Calculated properties

optPBE-vdW run on Fr2Cs3HBr4 in Cm finished: ΔH_f = -1.67 eV per atom
r²SCAN run on Hf2NiAu in P4mm finished: DOS near E_F (about ±0.2 eV) = 0.576 states/eV per atom, average band velocity magnitude at E_F = 4.119 10⁵ m/s, isotropically averaged Drude plasma energy = 4.131 eV, ħω_p,ab = 4.284 eV, Drude plasma energy ħω_p along the c axis = 3.807 eV, direction-averaged ρλ = 13.35 10⁻¹⁶ Ω m²
r²SCAN run on Mg6LaZr in P4/mmm finished: DOS near E_F (about ±0.2 eV) = 0.549 states/eV per atom
rVV10 run on CuBrCl in P21/m, in the unit cell of AgBrCl finished: net magnetization = 0.29 μ_B/atom